DFT results

* CsTmSiS4 (P212121): r2SCAN+rVV10 Si a-axis RMS displacement at 298 K 0.097 angstrom, root mean square displacement (RMSD) of Si along the crystallographic b axis at 298 K 0.095 angstrom, root mean square atomic displacement (Si, ∥ c, 298 K) 0.105 angstrom, S a-axis RMS displacement at 298 K 0.109 angstrom, root mean square displacement (RMSD) of S along the crystallographic b axis at 298 K 0.108 angstrom, root mean square atomic displacement (S, ∥ c, 298 K) 0.112 angstrom
* gallium(II) sulfide (C2/m): r2SCAN+rVV10 Ga a-axis RMS displacement at 298 K 0.114 angstrom, root mean square displacement (RMSD) of Ga along the crystallographic b axis at 298 K 0.098 angstrom, root mean square atomic displacement (Ga, ∥ c, 298 K) 0.111 angstrom, S a-axis RMS displacement at 298 K 0.114 angstrom, root mean square displacement (RMSD) of S along the crystallographic b axis at 298 K 0.094 angstrom, root mean square atomic displacement (S, ∥ c, 298 K) 0.108 angstrom
* wurtz-kesterite copper zinc silicon sulfide: r²SCAN Cu a-axis RMS displacement at 298 K 0.110 angstrom, root mean square displacement (RMSD) of Cu along the crystallographic b axis at 298 K 0.118 angstrom, root mean square atomic displacement (Cu, ∥ c, 298 K) 0.116 angstrom, Zn a-axis RMS displacement at 298 K 0.100 angstrom, root mean square displacement (RMSD) of Zn along the crystallographic b axis at 298 K 0.103 angstrom, root mean square atomic displacement (Zn, ∥ c, 298 K) 0.103 angstrom
* MoBr3 (P63/mcm): r2SCAN+U+rVV10 root mean square atomic displacement (Mo, ∥ c, 298 K) 0.145 angstrom, rms displacement of Mo perpendicular to c at 298 K 0.135 angstrom, root mean square atomic displacement (Br, ∥ c, 298 K) 0.165 angstrom, rms displacement of Br perpendicular to c at 298 K 0.158 angstrom
* CsCoCl3·2H2O (Pcca): r2SCAN+U Cl a-axis RMS displacement at 298 K 0.130 angstrom, root mean square displacement (RMSD) of Cl along the crystallographic b axis at 298 K 0.164 angstrom, root mean square atomic displacement (Cl, ∥ c, 298 K) 0.140 angstrom
* CaMo2O4 (Pmmn): r2SCAN+U O a-axis RMS displacement at 298 K 0.081 angstrom, root mean square displacement (RMSD) of O along the crystallographic b axis at 298 K 0.078 angstrom, root mean square atomic displacement (O, ∥ c, 298 K) 0.077 angstrom
* Ag<sub>2</sub>Cr<sub>2</sub>TiS<sub>6</sub> (P-31m): r²SCAN root mean square atomic displacement (Ag, ∥ c, 298 K) 0.111 angstrom, rms displacement of Ag perpendicular to c at 298 K 0.237 angstrom, root mean square atomic displacement (Cr, ∥ c, 298 K) 0.099 angstrom, rms displacement of Cr perpendicular to c at 298 K 0.084 angstrom, root mean square atomic displacement (Ti, ∥ c, 298 K) 0.119 angstrom, rms displacement of Ti perpendicular to c at 298 K 0.156 angstrom
* SrAl2(PO4)2F2 (P212121): r²SCAN Sr a-axis RMS displacement at 298 K 0.147 angstrom, root mean square displacement (RMSD) of Sr along the crystallographic b axis at 298 K 0.081 angstrom, root mean square atomic displacement (Sr, ∥ c, 298 K) 0.077 angstrom, Al a-axis RMS displacement at 298 K 0.061 angstrom, root mean square displacement (RMSD) of Al along the crystallographic b axis at 298 K 0.063 angstrom, root mean square atomic displacement (Al, ∥ c, 298 K) 0.064 angstrom
* α-potassium yttrium tungstate: r²SCAN K a-axis RMS displacement at 298 K 0.128 angstrom, root mean square displacement (RMSD) of K along the crystallographic b axis at 298 K 0.120 angstrom, root mean square atomic displacement (K, ∥ c, 298 K) 0.129 angstrom, Y a-axis RMS displacement at 298 K 0.081 angstrom, root mean square displacement (RMSD) of Y along the crystallographic b axis at 298 K 0.064 angstrom, root mean square atomic displacement (Y, ∥ c, 298 K) 0.069 angstrom
* kesterite CZTSe: r²SCAN root mean square atomic displacement (Se, ∥ c, 298 K) 0.101 angstrom, rms displacement of Se perpendicular to c at 298 K 0.101 angstrom
* Ca2RhSnO6 (P21/c): r²SCAN Sn a-axis RMS displacement at 298 K 0.056 angstrom, root mean square displacement (RMSD) of Sn along the crystallographic b axis at 298 K 0.055 angstrom, root mean square atomic displacement (Sn, ∥ c, 298 K) 0.057 angstrom, O a-axis RMS displacement at 298 K 0.078 angstrom, root mean square displacement (RMSD) of O along the crystallographic b axis at 298 K 0.080 angstrom, root mean square atomic displacement (O, ∥ c, 298 K) 0.082 angstrom
* AgCuInGaTe<sub>4</sub> (I-4): r2SCAN+rVV10 root mean square atomic displacement (Ag, ∥ c, 298 K) 0.160 angstrom, rms displacement of Ag perpendicular to c at 298 K 0.157 angstrom, root mean square atomic displacement (Cu, ∥ c, 298 K) 0.138 angstrom, rms displacement of Cu perpendicular to c at 298 K 0.143 angstrom, root mean square atomic displacement (In, ∥ c, 298 K) 0.126 angstrom, rms displacement of In perpendicular to c at 298 K 0.124 angstrom
* AgSe<sub>2</sub> (Pnnm): r²SCAN Ag a-axis RMS displacement at 298 K 0.133 angstrom, root mean square displacement (RMSD) of Ag along the crystallographic b axis at 298 K 0.131 angstrom, root mean square atomic displacement (Ag, ∥ c, 298 K) 0.137 angstrom, Se a-axis RMS displacement at 298 K 0.117 angstrom, root mean square displacement (RMSD) of Se along the crystallographic b axis at 298 K 0.118 angstrom, root mean square atomic displacement (Se, ∥ c, 298 K) 0.146 angstrom
* Ca<sub>3</sub>BN<sub>3</sub> (P6<sub>3</sub>/m): r²SCAN root mean square atomic displacement (Ca, ∥ c, 298 K) 0.080 angstrom, rms displacement of Ca perpendicular to c at 298 K 0.081 angstrom, root mean square atomic displacement (B, ∥ c, 298 K) 0.070 angstrom, rms displacement of B perpendicular to c at 298 K 0.078 angstrom, root mean square atomic displacement (N, ∥ c, 298 K) 0.087 angstrom, rms displacement of N perpendicular to c at 298 K 0.079 angstrom
* KGd(CO3)2 (C2/c): r²SCAN K a-axis RMS displacement at 298 K 0.124 angstrom, root mean square displacement (RMSD) of K along the crystallographic b axis at 298 K 0.130 angstrom, root mean square atomic displacement (K, ∥ c, 298 K) 0.154 angstrom, Gd a-axis RMS displacement at 298 K 0.085 angstrom, root mean square displacement (RMSD) of Gd along the crystallographic b axis at 298 K 0.078 angstrom, root mean square atomic displacement (Gd, ∥ c, 298 K) 0.090 angstrom
* Li<sub>3</sub>Y<sub>3</sub>HfS<sub>8</sub> (R-3m): r²SCAN root mean square atomic displacement (Li, ∥ c, 298 K) 0.166 angstrom, rms displacement of Li perpendicular to c at 298 K 0.197 angstrom, root mean square atomic displacement (Y, ∥ c, 298 K) 0.114 angstrom, rms displacement of Y perpendicular to c at 298 K 0.081 angstrom, root mean square atomic displacement (Hf, ∥ c, 298 K) 0.104 angstrom, rms displacement of Hf perpendicular to c at 298 K 0.082 angstrom